Calculated properties

CdZnTe2 in R3m, rhombohedral by TM => enthalpy of formation -0.32 eV per atom
InGaAs2 in I-42d by rev-vdW-DF2 (remark: doubtful: it includes the strain energy of another functional's geometry) => enthalpy of formation -0.22 eV per atom